r2SCAN run on MgAl2O4 spinel, biaxial ε∥ = -1%, (110) plane finished: lowest optical phonon frequency at Γ (imaginary shown as negative) = 269.2 cm-1, direction-averaged lattice contribution to the thermal conductivity at 300 K = 41.30 W/m·K, orientation-averaged phonon thermal conductivity at 300 K for isotopically pure material = 41.85 W/m·K; vs lab value: unstrained MgAl2O4 (Fd-3m): thermal conductivity = 15 W/(m K) (ceramic)
PET-OMat-S (machine-learned potential) run on Sr3Fe2PbO9 (P-3m1) finished: lowest optical phonon frequency at Γ (imaginary shown as negative) = -100.8 cm-1
PBEsol run on Pb3CdSnTe5 (R3m, rhombohedral) finished: lowest optical phonon frequency at Γ (imaginary shown as negative) = 33.61 cm-1
r2SCAN run on SrGa4O7 (C2/c, monoclinic), ε_[010] = +1.5%, uniaxial finished: lowest optical phonon frequency at Γ (imaginary shown as negative) = 74.98 cm-1, mean electronic dielectric constant ε∞ = 3.110, directionally averaged long-wavelength refractive index = 1.764
PET-OMAD-S (machine-learned potential) run on Sr6SeTe5 (C2/m, monoclinic) finished: lowest optical phonon frequency at Γ (imaginary shown as negative) = 60.38 cm-1, direction-averaged lattice contribution to the thermal conductivity at 300 K = 4.962 W/m·K, orientation-averaged phonon thermal conductivity at 300 K for isotopically pure material = 5.045 W/m·K
r²SCAN+rVV10 run on NbS2 (R-3m, rhombohedral) finished: lowest optical phonon frequency at Γ (imaginary shown as negative) = 217.9 cm-1
PBEsol run on HfPtS2 (R-3m, rhombohedral) finished: lowest optical phonon frequency at Γ (imaginary shown as negative) = 58.37 cm-1
PBEsol run on BaCu2Se2 (P-3m1) finished: lowest optical phonon frequency at Γ (imaginary shown as negative) = 37.83 cm-1